{"compound": "chlorine-passivated Si(100)-2×1 surface with a single Cl on every dimer atom", "system": "Br atom (in Br3Hf; bonded to Hf; one of 3 alike) of reacted HfBr4 (split into Br3ClHf (with Cl from the slab, with no bond to the surface) and Br (on Si)), 0.85 nm⁻² coverage", "method": "PBEsol ΔSCF on r2SCAN+rVV10 geometries", "remark": "not checked against measurements; other products may be lower", "ΔBE(Br 3d5/2) vs. Br bonded to Hf in HfBr₄(g) [eV]": -0.91}
{"compound": "adsorbed InCl₃ on TMS-capped α-cristobalite SiO₂(101), 2.4 O-TMS/nm² and 2.4 OH/nm²", "system": "associative (non-dissociative) adsorption at 0.61 nm⁻²", "method": "ωB97M-V//r2SCAN+rVV10", "remark": "not checked against measurements; distant slab atoms move, so it may depend on the cell's size; one of several forms of this termination; counts from the monomer, though the vapour can be largely dimers", "adsorption energy (negative if bound) [eV]": -1.30}
{"compound": "anatase TiO2", "space_group": "I41/amd", "system": "vacancy of Ti, charge -1, spin 1/2, about Cs symmetry, nucleus: Ti with 6 O at 1.80 to 2.23 Å, 3.18 Å from the atom with the most spin", "method": "PBEsol on HSE06 geometries", "remark": "this charge is never the stable one; the state is in doubt", "isotropic HFCC of titanium-47 [MHz]": 1.03, "A_dip(⁴⁷Ti) (A∥ = A_iso + 2A_dip) [MHz]": -0.04, "e²qQ/h of ⁴⁷Ti [MHz]": 30.9, "spin density integrated over the atom's Voronoi cell [electrons]": -0.004}
{"compound": "NH₂/NH-terminated amorphous Si₃N₄ (4.3 NH₂/nm², 4.3 NH/nm²)", "system": "reaction Hf(NEtMe)4 → HfC12H32N4* (in which the surface's N-Si bond parts; Hf(NEtMe)4 = tetrakis(ethylmethylamido)hafnium), 2.33 nm² of surface per supercell", "method": "r2SCAN+rVV10", "remark": "not checked against measurements; its edge-sharing tetrahedra may be unusually reactive; one patch of a glass that a learned potential made; other bonds change too; the slab has a lower form", "annealed-surface reaction energy, separated reactants to adsorbed products [eV]": -2.15}
{"compound": "[Si(C₂H₃O₂)₂(OH)₃]- in aqueous media", "system": "trigonal bipyramidal, singlet, ligand bound by 2 carboxyl O; ligand, in any protonation state: acetate", "method": "B3LYP-D4/C-PCM with no outer waters", "O–H distance for the bond involving the most positive hydrogen atom [Å]": 0.968, "zero-point energy correction [kJ mol⁻¹]": 386.3, "Si coordination number": 5}
{"compound": "gaseous TaF(OH)", "system": "name: fluoro(hydroxo)tantalum", "method": "ωB97M-V without VV10//ωB97X-D3(BJ)", "remark": "not checked against measurements; a ground state's spin is unsure", "orientationally averaged static electronic polarizability [Å3]": 8.53}
{"compound": "AlH2I adsorbed on Mo(110)", "method": "detailed balance with unit sticking on rev-vdW-DF2", "remark": "this method missed its lab check on binding energies; a bond is so stretched that an adsorbate may be little more than its pieces", "log10(k_d/s⁻¹) for desorption at 200 °C": -22.4, "log10(k_d/s⁻¹) for desorption at 300 °C": -15.6, "log10(k_d/s⁻¹) for desorption at 400 °C": -10.9}
{"compound": "the gas-phase ion-pair formation e⁻ + Bi(NH2)3 → Bi(NH2)2⁺ + NH2⁻ + e⁻", "method": "ωB97M-V//ωB97X-D3(BJ)", "remark": "not checked against measurements", "0 K thermochemical threshold energy [eV]": 8.41}
{"compound": "gaseous VI3⁺", "system": "doublet, cation of: vanadium triiodide", "method": "ωB97X-D3(BJ)", "Hirshfeld charge on V [e]": 0.32, "Hirshfeld charge per I atom [e]": 0.23, "spin population (Hirshfeld) of the vanadium atom": 1.37, "Hirshfeld spin population ρ_spin of each I": -0.12}
{"compound": "gas-phase ion-pair formation e⁻ + Rh(MeCp)(CO)2 → Rh(CO)2⁺ + MeCp⁻ + e⁻", "method": "B2GP-PLYP-D3(BJ)//ωB97X-D3(BJ)", "remark": "not checked against measurements; a ground state's spin is unsure", "0 K thermochemical threshold energy [eV]": 10.41}
{"compound": "a-HfO₂ (6.7 OH/nm²)", "system": "reaction [C2H5O]* + HfCp(NMe2)3 → NMe2* + [C2H5O]Hf(C5H5)(NMe2)2 (HfCp(NMe2)3 = (cyclopentadienyl)tris(dimethylamido)hafnium) at a full inhibitor layer of ethanol (bound by EtOH + OH* → C2H5O* + H2O; 5.9 per nm²), surface cell area 1.19 nm², p = 10 Pa", "method": "transition-state theory on HSE06-D3(BJ)//r2SCAN+rVV10", "remark": "not checked against measurements; a higher saddle may lie on the way; from a constrained structure, not a true saddle; in the adsorbed product the ligand only bridges to the surface; one patch of a glass that a learned potential made; the constraint may raise the top; with estimated vibrations", "base-10 logarithm of the per-site net rate in s⁻¹ at 150 °C, assuming no competing reactions": -38.4, "base-10 logarithm of the per-site net rate in s⁻¹ at 250 °C, assuming no competing reactions": -32.4, "base-10 logarithm of the per-site net rate in s⁻¹ at 350 °C, assuming no competing reactions": -28.4}
{"compound": "Rh single atom on pristine GaS monolayer, free-standing", "method": "HSE06+rVV10 on r2SCAN+rVV10 geometries", "remark": "not checked against measurements; may not be converged; a trap on the path costs more to leave", "through-sheet diffusion barrier from where the atom lands [eV]": 0.34}